Relaxed structures from a DFT study of these cases:
- a 2-atom Sn cluster on Si(100)-(2×1), with one H on each dimer atom
- a single Sn adatom on Si(100)-(2×1), with one H on each dimer atom
- a 3-atom Sn cluster on Si(100)-(2×1), with one H on each dimer atom
- a 4-atom Sn cluster on Si(100)-(2×1), with one H on each dimer atom
- a 5-atom Sn cluster on Si(100)-(2×1), with one H on each dimer atom
- a 6-atom Sn cluster on Si(100)-(2×1), with one H on each dimer atom

They can include metastable forms and reference structures, such as a clean host or a free molecule. Learned potentials proposed many of the starting structures, and made any amorphous part.

A slab (H24Si56Sn5, net moment 2 μB), relaxed in rev-vdW-DF2 with the first 32 atoms held:
85
Lattice="10.8715 0 0 0 10.8715 0 0 0 28.8" pbc="T T F"
H 0.804 0.807 2.006
H 6.238 0.805 2
H 1.911 1.913 2.006
H 7.349 1.916 2
H 3.522 3.525 2.006
H 8.956 3.523 2
H 4.629 4.631 2.006
H 10.066 4.633 2
H 0.802 6.241 2
H 6.24 6.243 2.006
H 7.347 7.349 2.006
H 1.913 7.351 2
H 3.52 8.959 2
H 8.958 8.961 2.006
H 4.631 10.069 2
H 10.064 10.067 2.006
Si -0.001 0.001 2.928
Si 5.434 0.001 2.928
Si 2.716 2.719 2.928
Si 8.152 2.719 2.928
Si -0.001 5.437 2.928
Si 5.434 5.437 2.928
Si 2.716 8.155 2.928
Si 8.152 8.155 2.928
Si 4.076 1.36 4.287
Si 9.511 1.36 4.287
Si 1.358 4.078 4.287
Si 6.793 4.078 4.287
Si 4.076 6.796 4.287
Si 9.511 6.796 4.287
Si 1.358 9.514 4.287
Si 6.793 9.514 4.287
Si 8.131 0.023 5.653
Si 5.457 2.696 5.653
Si 10.848 2.74 5.654
Si 8.174 5.415 5.655
Si 2.694 5.461 5.652
Si 0.021 8.133 5.654
Si 5.411 8.177 5.654
Si 2.739 10.85 5.655
Si 1.357 1.359 6.941
Si 4.076 4.08 6.935
Si 6.792 6.797 6.94
Si 9.512 9.514 6.939
Si 6.794 1.359 7.099
Si 9.512 4.077 7.1
Si 1.359 6.797 7.1
Si 4.075 9.513 7.102
Si 2.717 2.724 8.259
Si 5.433 5.436 8.264
Si 8.151 8.157 8.263
Si -0.001 10.869 8.267
Si 5.436 0.001 8.508
Si 8.152 2.716 8.508
Si 0.001 5.437 8.506
Si 2.716 8.155 8.512
Si 9.586 1.285 9.764
Si 4.005 1.44 9.752
Si 1.432 4.005 9.76
Si 6.72 4.149 9.76
Si 4.145 6.718 9.765
Si 9.438 6.869 9.755
Si 6.869 9.443 9.766
Si 1.284 9.584 9.77
Si 2.212 0.518 10.97
Si 0.501 2.219 10.989
Si 4.93 3.225 10.988
Si 3.219 4.928 10.995
Si 7.657 5.933 10.986
Si 5.95 7.637 10.972
Si 10.362 8.652 10.993
Si 8.662 10.367 10.994
H 2.611 0.152 12.373
H 0.125 2.597 12.396
H 5.314 2.835 12.393
H 2.836 5.308 12.399
H 8.034 5.559 12.393
H 5.58 8.017 12.388
H 10.73 8.26 12.398
H 8.283 10.751 12.401
Sn 2.53 8.017 14.416
Sn 5.976 0.554 14.451
Sn 5.3 8.662 14.988
Sn 3.238 0.004 15.145
Sn 0.6 9.831 15.53

A slab (H24Si56Sn5), relaxed in PBEsol with the first 32 atoms held:
85
Lattice="10.8715 0 0 0 10.8715 0 0 0 28.8" pbc="T T F"
H 0.804 0.807 2.006
H 6.238 0.805 2
H 1.911 1.913 2.006
H 7.349 1.916 2
H 3.522 3.525 2.006
H 8.956 3.523 2
H 4.629 4.631 2.006
H 10.066 4.633 2
H 0.802 6.241 2
H 6.24 6.243 2.006
H 7.347 7.349 2.006
H 1.913 7.351 2
H 3.52 8.959 2
H 8.958 8.961 2.006
H 4.631 10.069 2
H 10.064 10.067 2.006
Si -0.001 0.001 2.928
Si 5.434 0.001 2.928
Si 2.716 2.719 2.928
Si 8.152 2.719 2.928
Si -0.001 5.437 2.928
Si 5.434 5.437 2.928
Si 2.716 8.155 2.928
Si 8.152 8.155 2.928
Si 4.076 1.36 4.287
Si 9.511 1.36 4.287
Si 1.358 4.078 4.287
Si 6.793 4.078 4.287
Si 4.076 6.796 4.287
Si 9.511 6.796 4.287
Si 1.358 9.514 4.287
Si 6.793 9.514 4.287
Si 8.128 0.026 5.644
Si 5.46 2.695 5.644
Si 10.843 2.741 5.638
Si 8.174 5.409 5.637
Si 2.695 5.46 5.641
Si 0.022 8.133 5.641
Si 5.413 8.18 5.639
Si 2.743 10.851 5.638
Si 1.356 1.36 6.907
Si 4.078 4.078 6.917
Si 6.792 6.79 6.907
Si 9.511 9.515 6.916
Si 6.795 1.362 7.086
Si 9.493 4.061 7.074
Si 1.358 6.796 7.074
Si 4.092 9.53 7.074
Si -0.001 0.007 8.23
Si 2.714 2.715 8.223
Si 5.441 5.435 8.234
Si 8.149 8.148 8.219
Si 10.854 5.422 8.445
Si 2.731 8.171 8.448
Si 5.445 0.013 8.496
Si 8.141 2.711 8.502
Si 9.593 1.282 9.738
Si 3.995 1.445 9.733
Si 1.406 3.998 9.684
Si 6.711 4.155 9.748
Si 4.155 6.75 9.69
Si 9.43 6.844 9.688
Si 6.877 9.43 9.723
Si 1.309 9.594 9.691
Si 2.206 0.512 10.936
Si 0.516 2.213 10.938
Si 4.843 3.304 10.902
Si 3.159 4.993 10.877
Si 7.645 5.953 10.94
Si 5.945 7.645 10.935
Si 10.418 8.604 10.877
Si 8.73 10.291 10.888
H 2.584 0.13 12.342
H 0.146 2.604 12.345
H 2.795 5.351 12.294
H 8.034 5.583 12.348
H 5.564 8.029 12.339
H 10.768 8.251 12.298
H 5.078 3.054 12.388
H 8.499 10.526 12.387
Sn 6.66 1.205 12.466
Sn 8.335 2.835 14.039
Sn 6.082 0.412 15.107
Sn 8.902 0.384 15.312
Sn 6.114 3.166 15.742

A slab (H24Si56Sn5), relaxed in rev-vdW-DF2 with the first 32 atoms held:
85
Lattice="10.8715 0 0 0 10.8715 0 0 0 28.8" pbc="T T F"
H 0.804 0.807 2.006
H 6.238 0.805 2
H 1.911 1.913 2.006
H 7.349 1.916 2
H 3.522 3.525 2.006
H 8.956 3.523 2
H 4.629 4.631 2.006
H 10.066 4.633 2
H 0.802 6.241 2
H 6.24 6.243 2.006
H 7.347 7.349 2.006
H 1.913 7.351 2
H 3.52 8.959 2
H 8.958 8.961 2.006
H 4.631 10.069 2
H 10.064 10.067 2.006
Si -0.001 0.001 2.928
Si 5.434 0.001 2.928
Si 2.716 2.719 2.928
Si 8.152 2.719 2.928
Si -0.001 5.437 2.928
Si 5.434 5.437 2.928
Si 2.716 8.155 2.928
Si 8.152 8.155 2.928
Si 4.076 1.36 4.287
Si 9.511 1.36 4.287
Si 1.358 4.078 4.287
Si 6.793 4.078 4.287
Si 4.076 6.796 4.287
Si 9.511 6.796 4.287
Si 1.358 9.514 4.287
Si 6.793 9.514 4.287
Si 8.172 5.41 5.65
Si 8.13 0.025 5.658
Si 5.458 2.697 5.658
Si 10.844 2.738 5.651
Si 2.697 5.458 5.654
Si 0.02 8.135 5.654
Si 5.415 8.179 5.652
Si 2.742 10.854 5.651
Si 1.356 1.36 6.934
Si 4.078 4.079 6.946
Si 6.792 6.791 6.933
Si 9.512 9.516 6.945
Si 6.795 1.362 7.111
Si 9.491 4.059 7.096
Si 1.358 6.797 7.095
Si 4.094 9.533 7.095
Si 0.001 0.008 8.269
Si 2.713 2.716 8.26
Si 5.44 5.438 8.271
Si 8.149 8.147 8.258
Si 5.446 0.015 8.534
Si 8.14 2.71 8.542
Si 10.852 5.42 8.475
Si 2.734 8.173 8.477
Si 1.401 4.001 9.732
Si 4.154 6.756 9.739
Si 9.433 6.839 9.735
Si 1.316 9.593 9.739
Si 9.592 1.279 9.794
Si 3.995 1.449 9.783
Si 6.708 4.157 9.799
Si 6.88 9.431 9.776
Si 3.142 5.011 10.941
Si 10.44 8.584 10.941
Si 2.215 0.504 11.006
Si 0.513 2.219 11.004
Si 4.836 3.312 10.965
Si 7.65 5.951 11.007
Si 5.937 7.654 11.005
Si 8.742 10.278 10.952
H 2.599 0.112 12.405
H 0.148 2.623 12.405
H 5.068 3.061 12.446
H 2.77 5.377 12.352
H 8.053 5.583 12.408
H 5.545 8.042 12.404
H 10.799 8.221 12.356
H 8.506 10.509 12.442
Sn 6.649 1.182 12.604
Sn 8.331 2.823 14.209
Sn 6.037 0.371 15.259
Sn 8.888 0.337 15.489
Sn 6.041 3.165 15.871

A slab (H24Si56Sn6, net moment 2 μB), relaxed in r2SCAN+rVV10 with the first 32 atoms held:
86
Lattice="10.8715 0 0 0 10.8715 0 0 0 28.8" pbc="T T F"
H 0.804 0.807 2.006
H 6.238 0.805 2
H 1.911 1.913 2.006
H 7.349 1.916 2
H 3.522 3.525 2.006
H 8.956 3.523 2
H 4.629 4.631 2.006
H 10.066 4.633 2
H 0.802 6.241 2
H 6.24 6.243 2.006
H 7.347 7.349 2.006
H 1.913 7.351 2
H 3.52 8.959 2
H 8.958 8.961 2.006
H 4.631 10.069 2
H 10.064 10.067 2.006
Si -0.001 0.001 2.928
Si 5.434 0.001 2.928
Si 2.716 2.719 2.928
Si 8.152 2.719 2.928
Si -0.001 5.437 2.928
Si 5.434 5.437 2.928
Si 2.716 8.155 2.928
Si 8.152 8.155 2.928
Si 4.076 1.36 4.287
Si 9.511 1.36 4.287
Si 1.358 4.078 4.287
Si 6.793 4.078 4.287
Si 4.076 6.796 4.287
Si 9.511 6.796 4.287
Si 1.358 9.514 4.287
Si 6.793 9.514 4.287
Si 8.13 0.024 5.643
Si 5.459 2.695 5.642
Si 10.847 2.742 5.644
Si 8.175 5.414 5.644
Si 2.694 5.461 5.643
Si 0.022 8.132 5.642
Si 5.412 8.177 5.646
Si 2.74 10.85 5.645
Si 1.357 1.36 6.92
Si 4.081 4.081 6.913
Si 6.796 6.796 6.921
Si 9.511 9.511 6.916
Si 6.795 1.361 7.083
Si 9.512 4.08 7.085
Si 1.358 6.798 7.083
Si 4.075 9.514 7.086
Si 2.722 2.723 8.226
Si 5.437 5.436 8.235
Si 8.156 8.154 8.237
Si 10.869 10.867 8.233
Si 5.439 0.001 8.483
Si 8.15 2.721 8.485
Si 10.869 5.444 8.483
Si 2.715 8.155 8.487
Si 9.579 1.278 9.72
Si 4.003 1.439 9.718
Si 1.442 4.014 9.713
Si 6.721 4.156 9.732
Si 4.154 6.722 9.725
Si 9.439 6.875 9.734
Si 6.872 9.439 9.726
Si 1.279 9.587 9.731
Si 2.214 0.51 10.935
Si 0.513 2.212 10.9
Si 4.925 3.226 10.942
Si 3.227 4.934 10.945
Si 7.644 5.95 10.947
Si 5.94 7.652 10.946
Si 10.365 8.664 10.961
Si 8.658 10.365 10.954
H 2.59 0.146 12.336
H 0.119 2.613 12.289
H 5.301 2.843 12.341
H 2.851 5.314 12.342
H 8.02 5.577 12.349
H 5.562 8.03 12.341
H 8.267 10.746 12.346
H 10.742 8.281 12.357
Sn 0.595 5.604 14.642
Sn 0.874 2.798 14.763
Sn 8.995 4.297 14.892
Sn 6.706 2.695 15.011
Sn 0.727 10.862 15.045
Sn 9.078 1.219 15.133

A slab (H24Si56Sn6, net moment 2 μB), relaxed in r2SCAN+rVV10 with the first 32 atoms held:
86
Lattice="10.8715 0 0 0 10.8715 0 0 0 28.8" pbc="T T F"
H 0.804 0.807 2.006
H 6.238 0.805 2
H 1.911 1.913 2.006
H 7.349 1.916 2
H 3.522 3.525 2.006
H 8.956 3.523 2
H 4.629 4.631 2.006
H 10.066 4.633 2
H 0.802 6.241 2
H 6.24 6.243 2.006
H 7.347 7.349 2.006
H 1.913 7.351 2
H 3.52 8.959 2
H 8.958 8.961 2.006
H 4.631 10.069 2
H 10.064 10.067 2.006
Si -0.001 0.001 2.928
Si 5.434 0.001 2.928
Si 2.716 2.719 2.928
Si 8.152 2.719 2.928
Si -0.001 5.437 2.928
Si 5.434 5.437 2.928
Si 2.716 8.155 2.928
Si 8.152 8.155 2.928
Si 4.076 1.36 4.287
Si 9.511 1.36 4.287
Si 1.358 4.078 4.287
Si 6.793 4.078 4.287
Si 4.076 6.796 4.287
Si 9.511 6.796 4.287
Si 1.358 9.514 4.287
Si 6.793 9.514 4.287
Si 8.129 0.025 5.645
Si 5.458 2.696 5.644
Si 10.846 2.743 5.643
Si 8.175 5.413 5.642
Si 2.694 5.461 5.644
Si 0.022 8.132 5.643
Si 5.411 8.177 5.644
Si 2.74 10.848 5.642
Si 1.356 1.357 6.913
Si 4.077 4.079 6.919
Si 6.796 6.796 6.917
Si 9.513 9.514 6.919
Si 6.794 1.362 7.085
Si 9.509 4.079 7.084
Si 1.357 6.797 7.085
Si 4.075 9.513 7.083
Si 0 0.001 8.236
Si 2.714 2.715 8.226
Si 5.439 5.438 8.235
Si 8.155 8.153 8.233
Si 5.434 0 8.481
Si 8.153 2.721 8.488
Si 10.866 5.439 8.483
Si 2.715 8.157 8.486
Si 9.589 1.286 9.728
Si 3.996 1.434 9.718
Si 1.427 3.997 9.713
Si 6.72 4.156 9.733
Si 4.157 6.727 9.723
Si 9.434 6.872 9.731
Si 6.872 9.439 9.721
Si 1.28 9.59 9.732
Si 2.207 0.514 10.941
Si 0.505 2.216 10.949
Si 4.927 3.22 10.939
Si 3.228 4.921 10.906
Si 5.947 7.652 10.944
Si 10.357 8.666 10.946
Si 8.656 10.37 10.945
Si 7.646 5.946 10.956
H 2.592 0.138 12.341
H 0.132 2.595 12.346
H 5.288 2.837 12.339
H 2.823 5.302 12.297
H 5.571 8.053 12.338
H 10.725 8.291 12.348
H 8.275 10.746 12.339
H 8.03 5.573 12.352
Sn 0.035 5.341 14.691
Sn 2.818 4.895 14.866
Sn 1.503 7.727 14.865
Sn 5.64 4.878 14.966
Sn 4.579 7.48 15.028
Sn 3.22 9.93 14.968

A slab (H24Si56Sn6), relaxed in r2SCAN+rVV10 with the first 32 atoms held:
86
Lattice="10.8715 0 0 0 10.8715 0 0 0 28.8" pbc="T T F"
H 0.804 0.807 2.006
H 6.238 0.805 2
H 1.911 1.913 2.006
H 7.349 1.916 2
H 3.522 3.525 2.006
H 8.956 3.523 2
H 4.629 4.631 2.006
H 10.066 4.633 2
H 0.802 6.241 2
H 6.24 6.243 2.006
H 7.347 7.349 2.006
H 1.913 7.351 2
H 3.52 8.959 2
H 8.958 8.961 2.006
H 4.631 10.069 2
H 10.064 10.067 2.006
Si -0.001 0.001 2.928
Si 5.434 0.001 2.928
Si 2.716 2.719 2.928
Si 8.152 2.719 2.928
Si -0.001 5.437 2.928
Si 5.434 5.437 2.928
Si 2.716 8.155 2.928
Si 8.152 8.155 2.928
Si 4.076 1.36 4.287
Si 9.511 1.36 4.287
Si 1.358 4.078 4.287
Si 6.793 4.078 4.287
Si 4.076 6.796 4.287
Si 9.511 6.796 4.287
Si 1.358 9.514 4.287
Si 6.793 9.514 4.287
Si 8.127 0.023 5.644
Si 5.457 2.693 5.644
Si 10.849 2.741 5.643
Si 8.174 5.415 5.643
Si 2.695 5.458 5.643
Si 0.02 8.133 5.643
Si 5.412 8.181 5.644
Si 2.743 10.851 5.644
Si 1.363 1.362 6.918
Si 4.073 4.073 6.918
Si 6.795 6.801 6.918
Si 9.506 9.511 6.918
Si 6.785 1.352 7.086
Si 9.508 4.075 7.079
Si 1.36 6.798 7.079
Si 4.083 9.522 7.086
Si 10.87 0.001 8.223
Si 2.722 2.713 8.244
Si 5.434 5.437 8.223
Si 8.146 8.161 8.244
Si 5.434 0.001 8.51
Si 8.145 2.712 8.475
Si 10.87 5.437 8.472
Si 2.723 8.162 8.475
Si 9.583 1.282 9.711
Si 1.427 4.008 9.716
Si 6.716 4.15 9.712
Si 4.153 6.723 9.711
Si 9.441 6.866 9.716
Si 1.285 9.591 9.711
Si 4 1.435 9.763
Si 6.868 9.438 9.763
Si 2.173 0.522 10.94
Si 0.483 2.229 10.933
Si 4.913 3.262 10.941
Si 3.206 4.952 10.933
Si 7.662 5.922 10.933
Si 5.955 7.612 10.941
Si 10.385 8.645 10.933
Si 8.695 10.351 10.94
H 0.105 2.598 12.33
H 2.837 5.33 12.33
H 8.031 5.543 12.33
H 10.763 8.276 12.329
H 2.489 0.142 12.351
H 5.292 2.946 12.351
H 5.575 7.927 12.351
H 8.38 10.73 12.351
Sn 5.43 0.008 12.936
Sn 4.256 9.664 15.247
Sn 6.641 1.172 15.253
Sn 3.786 1.646 15.45
Sn 7.101 9.196 15.451
Sn 5.429 10.869 17.625

A slab (H24Si56Sn6), relaxed in r2SCAN+rVV10 with the first 32 atoms held:
86
Lattice="10.8715 0 0 0 10.8715 0 0 0 28.8" pbc="T T F"
H 0.804 0.807 2.006
H 6.238 0.805 2
H 1.911 1.913 2.006
H 7.349 1.916 2
H 3.522 3.525 2.006
H 8.956 3.523 2
H 4.629 4.631 2.006
H 10.066 4.633 2
H 0.802 6.241 2
H 6.24 6.243 2.006
H 7.347 7.349 2.006
H 1.913 7.351 2
H 3.52 8.959 2
H 8.958 8.961 2.006
H 4.631 10.069 2
H 10.064 10.067 2.006
Si -0.001 0.001 2.928
Si 5.434 0.001 2.928
Si 2.716 2.719 2.928
Si 8.152 2.719 2.928
Si -0.001 5.437 2.928
Si 5.434 5.437 2.928
Si 2.716 8.155 2.928
Si 8.152 8.155 2.928
Si 4.076 1.36 4.287
Si 9.511 1.36 4.287
Si 1.358 4.078 4.287
Si 6.793 4.078 4.287
Si 4.076 6.796 4.287
Si 9.511 6.796 4.287
Si 1.358 9.514 4.287
Si 6.793 9.514 4.287
Si 8.126 0.023 5.644
Si 5.457 2.693 5.644
Si 10.849 2.741 5.643
Si 8.175 5.416 5.643
Si 2.694 5.458 5.643
Si 0.02 8.133 5.643
Si 5.412 8.181 5.644
Si 2.743 10.851 5.644
Si 1.364 1.362 6.918
Si 4.073 4.072 6.918
Si 6.796 6.802 6.918
Si 9.505 9.511 6.918
Si 6.786 1.353 7.087
Si 9.51 4.077 7.08
Si 1.359 6.797 7.079
Si 4.083 9.521 7.087
Si 10.87 0.001 8.221
Si 2.723 2.712 8.246
Si 5.434 5.437 8.22
Si 8.146 8.162 8.246
Si 5.435 0.001 8.51
Si 8.148 2.714 8.474
Si 10.87 5.437 8.476
Si 2.721 8.16 8.473
Si 9.586 1.283 9.71
Si 1.43 4.006 9.719
Si 6.717 4.153 9.708
Si 4.152 6.721 9.708
Si 9.439 6.868 9.719
Si 1.283 9.59 9.709
Si 4.002 1.434 9.764
Si 6.867 9.44 9.764
Si 2.178 0.514 10.941
Si 0.488 2.223 10.935
Si 4.922 3.259 10.94
Si 3.212 4.949 10.934
Si 7.656 5.926 10.934
Si 5.947 7.615 10.94
Si 10.382 8.65 10.935
Si 8.691 10.359 10.941
H 2.492 0.12 12.348
H 0.106 2.592 12.33
H 5.316 2.946 12.346
H 2.844 5.331 12.33
H 8.025 5.544 12.33
H 5.552 7.929 12.346
H 10.764 8.281 12.33
H 8.377 10.752 12.349
Sn 5.439 0.007 13.058
Sn 4.281 1.246 15.391
Sn 3.666 9.295 15.421
Sn 6.539 9.599 15.4
Sn 7.159 1.553 15.459
Sn 5.404 10.862 17.735

A slab (H24Si56Sn6, net moment 2 μB), relaxed in PBEsol with the first 32 atoms held:
86
Lattice="10.8715 0 0 0 10.8715 0 0 0 28.8" pbc="T T F"
H 0.804 0.807 2.006
H 6.238 0.805 2
H 1.911 1.913 2.006
H 7.349 1.916 2
H 3.522 3.525 2.006
H 8.956 3.523 2
H 4.629 4.631 2.006
H 10.066 4.633 2
H 0.802 6.241 2
H 6.24 6.243 2.006
H 7.347 7.349 2.006
H 1.913 7.351 2
H 3.52 8.959 2
H 8.958 8.961 2.006
H 4.631 10.069 2
H 10.064 10.067 2.006
Si -0.001 0.001 2.928
Si 5.434 0.001 2.928
Si 2.716 2.719 2.928
Si 8.152 2.719 2.928
Si -0.001 5.437 2.928
Si 5.434 5.437 2.928
Si 2.716 8.155 2.928
Si 8.152 8.155 2.928
Si 4.076 1.36 4.287
Si 9.511 1.36 4.287
Si 1.358 4.078 4.287
Si 6.793 4.078 4.287
Si 4.076 6.796 4.287
Si 9.511 6.796 4.287
Si 1.358 9.514 4.287
Si 6.793 9.514 4.287
Si 8.128 0.025 5.642
Si 5.46 2.695 5.641
Si 10.845 2.744 5.64
Si 8.176 5.412 5.639
Si 2.693 5.461 5.641
Si 0.023 8.132 5.64
Si 5.411 8.178 5.641
Si 2.742 10.847 5.638
Si 1.357 1.356 6.905
Si 4.077 4.079 6.912
Si 6.796 6.796 6.91
Si 9.512 9.514 6.913
Si 6.794 1.361 7.081
Si 9.508 4.077 7.077
Si 1.357 6.796 7.078
Si 4.076 9.514 7.077
Si -0.001 0.003 8.227
Si 2.717 2.713 8.217
Si 5.439 5.438 8.226
Si 8.154 8.153 8.227
Si 5.435 0 8.475
Si 8.153 2.72 8.479
Si 10.864 5.439 8.47
Si 2.716 8.158 8.473
Si 9.588 1.285 9.715
Si 3.999 1.434 9.71
Si 1.425 3.996 9.693
Si 6.72 4.156 9.718
Si 4.155 6.728 9.707
Si 9.436 6.871 9.718
Si 6.871 9.438 9.711
Si 1.281 9.59 9.714
Si 2.204 0.515 10.921
Si 0.509 2.213 10.926
Si 4.921 3.231 10.921
Si 3.225 4.921 10.884
Si 7.641 5.948 10.935
Si 5.947 7.646 10.926
Si 10.36 8.666 10.927
Si 8.664 10.362 10.924
H 2.582 0.125 12.34
H 0.143 2.602 12.336
H 5.277 2.874 12.344
H 2.813 5.29 12.298
H 8.021 5.576 12.348
H 5.562 8.025 12.342
H 10.745 8.291 12.343
H 8.287 10.735 12.332
Sn 10.86 5.329 14.682
Sn 2.767 4.917 14.797
Sn 1.415 7.732 14.802
Sn 5.58 4.928 14.873
Sn 4.502 7.516 14.905
Sn 3.112 9.943 14.903

A slab (H24Si56Sn6, net moment 2 μB), relaxed in rev-vdW-DF2 with the first 32 atoms held:
86
Lattice="10.8715 0 0 0 10.8715 0 0 0 28.8" pbc="T T F"
H 0.804 0.807 2.006
H 6.238 0.805 2
H 1.911 1.913 2.006
H 7.349 1.916 2
H 3.522 3.525 2.006
H 8.956 3.523 2
H 4.629 4.631 2.006
H 10.066 4.633 2
H 0.802 6.241 2
H 6.24 6.243 2.006
H 7.347 7.349 2.006
H 1.913 7.351 2
H 3.52 8.959 2
H 8.958 8.961 2.006
H 4.631 10.069 2
H 10.064 10.067 2.006
Si -0.001 0.001 2.928
Si 5.434 0.001 2.928
Si 2.716 2.719 2.928
Si 8.152 2.719 2.928
Si -0.001 5.437 2.928
Si 5.434 5.437 2.928
Si 2.716 8.155 2.928
Si 8.152 8.155 2.928
Si 4.076 1.36 4.287
Si 9.511 1.36 4.287
Si 1.358 4.078 4.287
Si 6.793 4.078 4.287
Si 4.076 6.796 4.287
Si 9.511 6.796 4.287
Si 1.358 9.514 4.287
Si 6.793 9.514 4.287
Si 8.13 0.024 5.655
Si 5.457 2.697 5.654
Si 10.847 2.742 5.653
Si 8.175 5.414 5.652
Si 2.695 5.46 5.654
Si 0.021 8.133 5.654
Si 5.413 8.176 5.654
Si 2.74 10.849 5.652
Si 1.355 1.357 6.934
Si 4.077 4.079 6.94
Si 6.796 6.796 6.938
Si 9.513 9.514 6.94
Si 6.794 1.361 7.102
Si 9.51 4.079 7.1
Si 1.357 6.797 7.101
Si 4.075 9.513 7.099
Si 0 0.002 8.266
Si 2.714 2.714 8.256
Si 5.439 5.438 8.266
Si 8.155 8.153 8.265
Si 8.153 2.721 8.512
Si 10.867 5.439 8.507
Si 2.715 8.157 8.51
Si 5.435 10.87 8.506
Si 1.425 3.998 9.749
Si 9.586 1.287 9.765
Si 4 1.432 9.754
Si 6.722 4.154 9.768
Si 4.154 6.728 9.759
Si 9.437 6.871 9.768
Si 6.87 9.44 9.759
Si 1.282 9.588 9.767
Si 2.211 0.511 10.986
Si 0.502 2.218 10.995
Si 4.93 3.217 10.985
Si 3.224 4.924 10.955
Si 7.648 5.943 11
Si 5.943 7.654 10.992
Si 10.361 8.664 10.993
Si 8.653 10.372 10.993
H 2.602 0.126 12.394
H 0.124 2.604 12.4
H 5.299 2.832 12.393
H 2.815 5.303 12.358
H 8.034 5.563 12.405
H 5.559 8.052 12.395
H 10.742 8.283 12.401
H 8.266 10.753 12.396
Sn 10.843 5.287 14.788
Sn 1.425 7.714 14.944
Sn 2.774 4.827 14.966
Sn 5.619 4.838 15.091
Sn 4.559 7.47 15.12
Sn 3.168 9.935 15.051

A slab (H24Si56Sn6), relaxed in PBEsol with the first 32 atoms held:
86
Lattice="10.8715 0 0 0 10.8715 0 0 0 28.8" pbc="T T F"
H 0.804 0.807 2.006
H 6.238 0.805 2
H 1.911 1.913 2.006
H 7.349 1.916 2
H 3.522 3.525 2.006
H 8.956 3.523 2
H 4.629 4.631 2.006
H 10.066 4.633 2
H 0.802 6.241 2
H 6.24 6.243 2.006
H 7.347 7.349 2.006
H 1.913 7.351 2
H 3.52 8.959 2
H 8.958 8.961 2.006
H 4.631 10.069 2
H 10.064 10.067 2.006
Si -0.001 0.001 2.928
Si 5.434 0.001 2.928
Si 2.716 2.719 2.928
Si 8.152 2.719 2.928
Si -0.001 5.437 2.928
Si 5.434 5.437 2.928
Si 2.716 8.155 2.928
Si 8.152 8.155 2.928
Si 4.076 1.36 4.287
Si 9.511 1.36 4.287
Si 1.358 4.078 4.287
Si 6.793 4.078 4.287
Si 4.076 6.796 4.287
Si 9.511 6.796 4.287
Si 1.358 9.514 4.287
Si 6.793 9.514 4.287
Si 8.127 0.025 5.64
Si 5.458 2.693 5.64
Si 10.848 2.742 5.64
Si 8.175 5.415 5.64
Si 2.694 5.459 5.64
Si 0.021 8.132 5.64
Si 5.411 8.181 5.64
Si 2.743 10.849 5.64
Si 1.363 1.362 6.912
Si 4.073 4.072 6.912
Si 6.796 6.801 6.912
Si 9.506 9.511 6.912
Si 6.787 1.354 7.079
Si 9.509 4.076 7.074
Si 1.359 6.798 7.074
Si 4.082 9.52 7.079
Si 10.87 0.001 8.217
Si 2.725 2.71 8.237
Si 5.434 5.437 8.217
Si 8.143 8.164 8.237
Si 5.434 0.001 8.493
Si 8.147 2.714 8.466
Si 10.87 5.437 8.464
Si 2.722 8.16 8.466
Si 9.584 1.284 9.7
Si 4.007 1.429 9.75
Si 1.43 4.005 9.702
Si 6.718 4.151 9.7
Si 4.151 6.722 9.7
Si 9.439 6.868 9.702
Si 1.284 9.589 9.7
Si 6.862 9.445 9.75
Si 2.177 0.521 10.92
Si 0.492 2.223 10.915
Si 4.914 3.258 10.92
Si 3.213 4.944 10.915
Si 7.656 5.93 10.915
Si 5.955 7.616 10.921
Si 10.377 8.651 10.915
Si 8.691 10.352 10.921
H 2.518 0.149 12.345
H 0.117 2.592 12.325
H 5.286 2.917 12.346
H 2.843 5.318 12.325
H 8.026 5.555 12.325
H 5.582 7.956 12.346
H 10.752 8.281 12.325
H 8.351 10.725 12.346
Sn 5.43 0.006 12.725
Sn 6.633 1.174 15.055
Sn 4.255 9.672 15.051
Sn 3.784 1.65 15.264
Sn 7.098 9.201 15.27
Sn 5.428 0 17.43
